Calculations on CrFeSb4 (space group P2/m) with DFT-r2SCAN yield a states at the Fermi level per eV per atom of its element (Cr 3d) of 0.90, a states at the Fermi level per eV per atom of its element (Fe 3d) of 1.08, a states at the Fermi level per eV per atom of its element (Sb 5s) of 0.019 and a states at the Fermi level per eV per atom of its element (Sb 5p) of 0.26.
Calculations on YbIn2Se4 (space group Cccm) with r2SCAN+rVV10 yield an elastic constant (C44) of 9.8 GPa, an elastic constant (C55) of 18.1 GPa and an elastic constant (C66) of 14.8 GPa.
Calculations on YRhAg (space group P6₃/mmc) with DFT-r2SCAN yield a resistivity times mean free path along worst axis of 16.9 ×10⁻¹⁶ Ω m².
Calculations on RuPdCuGe (space group F4̄3m) with DFT-r2SCAN yield a volume of 13.3 Å³/atom.
With r2SCAN shifted to the HSE06 gap, we obtain for CaZnP (space group C2/m) a refractive index at 589 nm (along c) of 3.84, a refractive index at 589 nm (perpendicular to the bc plane) of 4.09 and a refractive index at 589 nm (along b) of 4.15.
With r2SCAN+U, we obtain for Cs₄KLiFe₂F₁₂ (space group R3̄m) a bulk over shear modulus of 2.23, a longitudinal sound speed of 3.62 km/s, a transverse sound speed of 1.92 km/s, a mean sound speed of 2.14 km/s, a Debye temperature of 244 K and a minimum lattice thermal conductivity of 0.61 W/(m K).
Calculations on K₂MgCr₂O₈·2H₂O (space group P1̄) with DFT-r2SCAN yield an elastic constant (C24) of 8.9 GPa, an elastic constant (C25) of 0.4 GPa, an elastic constant (C26) of 11.0 GPa, an elastic constant (C34) of 6.0 GPa, an elastic constant (C35) of -4.5 GPa and an elastic constant (C36) of 2.3 GPa.
With DFT-r2SCAN, we obtain for YV2Co2 (space group I4/mmm) a reflectance (450 nm) of 58 %, a reflectance (550 nm) of 53 %, a reflectance (633 nm) of 54 % and a reflectance (650 nm) of 55 %.
With r2SCAN+rVV10, we obtain for Eu₄OBr₆ (space group P6₃mc) a nearest neighbours (Eu–O) of 2.34 Å and a nearest neighbours (Eu–Br) of 3.06 Å.
With r2SCAN+rVV10, we obtain for C₂₄H₂₄Cl₂N₈O₄Pt (space group P1̄) an electrons per atom (filled shells, N 2p) of 3.7, a band centre from the valence band top (filled shells, N 2p) of -5.48 eV, an electrons per atom (filled shells, H 1s) of 0.6, a band centre from the valence band top (filled shells, H 1s) of -6.54 eV, an electrons per atom (filled shells, Cl 3p) of 5.7 and a band centre from the valence band top (filled shells, Cl 3p) of -0.64 eV.
With DFT-r2SCAN, we obtain for MgPd₃In₃ (space group R3̄m) a field gradient Vzz (Mg) of 1.79 ×10²¹ V/m², a field gradient's asymmetry (Mg) of 0.00, a quadrupole coupling size (Mg) of 8.60 MHz, a highest NQR line (Mg) of 2.58 MHz, a field gradient Vzz (Pd) of 2.31 ×10²¹ V/m² and a field gradient's asymmetry (Pd) of 0.04.
In the lab, MnAl3 (phase not stated) shows a density of 3.896 g/cm³ (X-ray). Calculations on MnAl3 (space group I4/mmm) with DFT-r2SCAN yield a shear modulus of 64.9 GPa, a Young's modulus of 158 GPa, a Poisson ratio of 0.22, a density of 3.85 g/cm³, a hydrostatic bulk modulus of 92.3 GPa and a universal anisotropy index of 0.53.
With r2SCAN+rVV10, we obtain for FrLi2As (space group Pmmn) an electron density of states mass of 0.20 m_e, an effective density of conduction states at 300 K of 2.2e+18 per cm³, a distance to the next conduction band of 0.77 eV, a hole mass of 0.62 m_e, a hole density of states mass of 1.7 m_e and an effective density of valence states at 300 K of 5.8e+19 per cm³.
Calculations on Sc₃Pd₁₂Cu (space group P4/mmm) with DFT-r2SCAN yield a computed band gap of 0.00 eV.
Calculations on NiAu6 (space group C2/m) with DFT-r2SCAN yield an electrons per atom (filled shells, Ni 3d) of 8.9, a band centre from the Fermi level (filled shells, Ni 3d) of -1.19 eV, an electrons per atom (filled shells, Au 5d) of 9.7 and a band centre from the Fermi level (filled shells, Au 5d) of -4.36 eV.
With DFT-r2SCAN, we obtain for Pd₁₂Pt₃Cu (space group P4/mmm) a magnetic moment of 0.35 μB/atom.
With DFT-r2SCAN, we obtain for LaIn2Sn2 (space group Cmcm) a states at Fermi level with spin-orbit coupling of 0.60 per eV per atom.
With DFT-r2SCAN, we obtain for TaW3Mo8 (space group Cmmm) a resistivity times mean free path along worst axis of 8.79 ×10⁻¹⁶ Ω m².
Calculations on Sr2CoO4 (space group Cmce) with r2SCAN+U yield a gap slope with pressure of -45.5 meV/GPa, a computed gap slope with log volume of 5.31 eV, a computed least direct gap slope with log volume of 1.04 eV, a log moment slope with log volume of 0.28 and a hydrostatic bulk modulus of 117 GPa.
Calculations on Ho₅Ir₃ (space group P6₃/mcm) with DFT-r2SCAN yield a volume of 22.6 Å³/atom.
With r2SCAN+rVV10, we obtain for La₄BiAs₂P (space group P2/m) a sunlight absorbed by an opaque piece of 64 %, a daylight through a 10 nm film of 48 %, a width of hyperbolic range of 0.00 eV and a mean interband ε2 from 800 to 2500 nm of 10.
Calculations on NbBeBi (space group Cmcm) with r2SCAN+rVV10 yield a mean Bader basin volume (Nb) of 17.1 Å³, a mean Bader basin volume (Be) of 5.1 Å³ and a mean Bader basin volume (Bi) of 33.8 Å³.
Calculations on SrAu₅ (space group F4̄3m) with DFT-r2SCAN yield a mean Bader charge (Sr) of 1.46 e and a mean Bader charge (Au) of -0.29 e.
With DFT-r2SCAN, we obtain for Ba3AgTa2O9 (space group C2/m) a field gradient Vzz (Ag) of 15.7 ×10²¹ V/m², a field gradient's asymmetry (Ag) of 0.01, a field gradient Vzz (Ta) of 6.32 ×10²¹ V/m², a field gradient's asymmetry (Ta) of 0.61, a quadrupole coupling size (Ta) of 485 MHz and a highest NQR line (Ta) of 99.8 MHz.
In the lab, SrCrO3 (tetragonal perovskite, P4/mmm) shows a Néel temperature of 40 K (approximate; minority tetragonal phase). With DFT-r2SCAN, we obtain for SrCrO₃ (strontium chromite) (space group P4/mbm) a Neel temperature of 218 K, a mean field temperature of 352 K, a Curie Weiss temperature of -431 K, a magnon bandwidth of 106 meV, a fastest magnon speed of 56 km/s and a slowest magnon speed of 23 km/s.
With r2SCAN+rVV10, we obtain for BiTiS₂ (space group P3m1) an interband ε2 (0.5 eV) of 57, an interband ε2 (0.75 eV) of 31, an interband ε2 (1 eV) of 19, an interband ε2 (1.25 eV) of 14, an interband ε2 (1.5 eV) of 13 and an interband ε2 (2 eV) of 9.1.
With DFT-HSE06, we obtain for CsCaYCl6 (space group P312) a computed least direct gap of 6.95 eV and a computed band gap with spin-orbit coupling of 6.87 eV.
Calculations on FeCrF₆ (space group R3̄) with r2SCAN+U yield a hole mass (in the ab plane) of 14 m_e and a hole mass (along c) of 9.9 m_e.
Calculations on BaPt₃In₄ (space group R3̄m) with DFT-r2SCAN yield a mean Bader basin volume (Ba) of 27.2 Å³, a mean Bader basin volume (Pt) of 30.0 Å³ and a mean Bader basin volume (In) of 21.1 Å³.
Calculations on Sc2Ag2In (space group P4/mbm) with DFT-r2SCAN yield a unscreened plasma energy of free electrons of 3.84 eV, a least unscreened plasma energy over polarisations of 2.65 eV, a lowest plasmon of 11.81 eV, a plasmonic quality −ε1/ε2 at 633 nm of 0.02, a sunlight absorbed by an opaque piece of 41 % and a daylight through a 10 nm film of 26 %.
Calculations on CaPd4P2 (space group Cmmm) with DFT-r2SCAN yield a shear modulus of 46.8 GPa, a Young's modulus of 126 GPa, a Poisson ratio of 0.34, a density of 7.82 g/cm³, a hydrostatic bulk modulus of 131 GPa and a universal anisotropy index of 0.75.
With DFT-r2SCAN, we obtain for CuSnF6 (space group P-1) a computed band gap of 1.15 eV.